Formula	Symmetry	Case	Method	Work function [eV]
trigonal VRu3Si2	P-3m1	(0001) surface plane	r2SCAN meta-GGA	4.50